Task: estimate the rev-vdW-DF2 result for the Langmuir–Hinshelwood step H2* + Cl* → HCl* + H* on Cl-precovered (6.9 Cl per nm²) Ni/Si-terminated NiSi(111) (slab cell with a surface area of 1.16 nm²).
Answer: dTS(H–H) of the breaking bond 1.01 Å, r(H···Cl) of the newly forming bond in the transition structure 1.55 Å, absolute value of the transition-state imaginary frequency, frozen slab 459 1/cm, Bader charge on the adsorbate in the transition state (net) -0.53 e and ZPE difference between transition state and initial state 0.01 eV